First-principles data

Formula & Symmetry & System & Functional & Remark & Result \\
\hline
YSc2Al2N5 & R3m, No. 160 & - & PBE & doubtful: the gap is so narrow that the bands may be inverted & hole mass (harmonic mean over directions) 0.406 m_e \\
LiMnF3 & R-3 & -1% biaxial strain in the (11-20) plane & r2SCAN & - & lattice constant c 13.74 Å; density 3.646 g/cm³; mean distance to the nearest neighbour 1.983 Å; shortest distance from Li to its first shell of neighbours 1.960 Å; longest distance from Li to its first shell of neighbours 2.142 Å; strain normal to the (11-20) plane 1.016 % \\
Ce3ZrO8 & C2/c, No. 15 & ε_biax = +2.4% in the (010) plane & PBEsol & doubtful & hole mass (harmonic mean over directions) 2.549 m_e \\
Zn4GeSiO8 & I-4 & +1.5% uniaxial strain along [001], other dimensions held & PBEsol & - & mean electron effective mass 0.29 electron masses \\
Y3AlN4 & Pm-3m, No. 221 & - & PBEsol & - & volume 13 Å³ per atom \\
La3InSi & Pm-3m, No. 221 & - & PET-OMat-S (machine-learned potential) & - & formation energy -0.3 eV per atom \\
CdCrSe2 & R3m & +1% uniaxial strain along [11-20] & PBE & - & calculated band gap 0.0 eV \\
HZO & I-4m2, No. 119 & - & PBEsol & doubtful: two programs disagree under PBEsol & birefringence (extraordinary less ordinary index) -0.036 \\